Simulation summary

O monovacancy near the interface of Al2O3-capped, As-terminated In0.5Ga0.5As(001), interface 1 (upper In0.5Ga0.5As(001), As-terminated, against Al2O3) + 1.8 Å into a-Al2O3, site with 4 bonded Al / HSE06 (remark: one site in one model; one charge is only metastable; the carrier is trapped on other atoms nearby; this method missed its lab check) / +1/0 trap level above the In0.5Ga0.5As valence band edge -0.30 eV / (+1/0) charge transition level below the CBM of In0.5Ga0.5As 0.82 eV / E(+1/0) − EV, with EV of amorphous Al2O3 3.70 eV / Ec − E(+1/0), amorphous Al2O3 1.74 eV